DFT results

wurtzite cadmium sulfide [P63mc, No. 186], Bi incorporated on the S sublattice (Bi_{S}), 1 in 18 by r2SCAN+rVV10 → net spin moment of the cell 1 μB, largest spin moment on one atom 0.208 μB